First-principles data

Ta2MoFe (P4/mmm) / MACE-MPA-0 (machine-learned potential) / C44: 74.18 GPa / Poisson's ratio (Voigt–Reuss–Hill average): 0.333 / polycrystalline longitudinal elastic wave velocity vl: 5.430 km s⁻¹ / transverse wave speed cT in a polycrystalline solid: 2.716 km s⁻¹ / Debye temperature (elastic): 361.9 K
WV2Re2Al (Pm), 2 + 2 superlattice / AM05 / density of states within about 0.4 eV of the Fermi energy: 0.612 states/eV per atom